Compound; Case; Method; Remark; Result
reaction MoCl4* + Si* → MoCl3* + SiCl* on Si-terminated Mo3Si(110) precovered with 8.9 Si per nm²; slab cell with a surface area of 1.35 nm²; harmonic transition-state theory on r²SCAN+rVV10//rev-vdW-DF2; "the same calculation in rev-vdW-DF2 missed its lab check on clean surfaces' barriers; may be too fast, as any rise to the separated fragments isn't counted"; "log10 of the forward rate constant in s⁻¹ at 200 °C, per site at unit coverages 4.9; log10 of the forward rate constant in s⁻¹ at 300 °C, per site at unit coverages 6.3; log10 of the forward rate constant in s⁻¹ at 400 °C, per site at unit coverages 7.3"
reaction RuCl2(CO)3* → RuCl2(CO)2* + CO* on Al-terminated RuAl(100) precovered with 3.7 C2H5 per nm²; slab cell with a surface area of 1.07 nm²; harmonic transition-state theory on optB88-vdW//rev-vdW-DF2; "the same calculation in rev-vdW-DF2 missed its lab check on clean surfaces' barriers; the layer rearranges into a higher form than its reference, and a lower one may exist; may be too fast, as any rise to the separated fragments isn't counted"; "log₁₀ of the forward rate constant kf (s⁻¹) at 200 °C 1.1; log₁₀ of the forward rate constant kf (s⁻¹) at 300 °C 3.0; log₁₀ of the forward rate constant kf (s⁻¹) at 400 °C 4.3"